Computed values

1. low-cristobalite SiO2(101) with 4.9 single silanol groups per square nanometre, reaction O-Mn(EtCp)* + NH3 → O-Mn(NH2)* + EtCpH (co-reactant's ligand exchange; following O-H* + Mn(EtCp)2 → O-Mn(EtCp)* + EtCpH; the grafted Mn is bonded to one O and one OH of the surface), A = 1.63 nm² per surface cell: r²SCAN+rVV10 R(H-C) in the transition-state geometry, new bond 1.32 Å, R(Mn-N) in the transition-state geometry, new bond 2.06 Å, R(N-H) in the transition-state geometry, bond broken 1.47 Å, length of the shortest of 5 scissile Mn–C bonds in the TS geometry 2.39 Å, length of the longest of 5 scissile Mn–C bonds in the TS geometry 3.38 Å, lower bound on ν_imag at the transition state 966 cm-1
2. InP (110) surface, otherwise clean, reaction AsH3(g) + CH3* → AsH2* + CH4(g) (exchange with a surface group; the molecule's H atom bonds to the surface group's C atom, and the rest of the molecule stays on the surface) at a surface In atom, with an H-terminated P neighbour, 1.47 nm² supercell: r²SCAN+rVV10 R(H-C) in the transition-state geometry, new bond 1.50 Å, R(As-H) in the transition-state geometry, bond broken 1.78 Å, R(In-C) in the transition-state geometry, bond broken 2.35 Å, lower bound on ν_imag at the transition state 1117 cm-1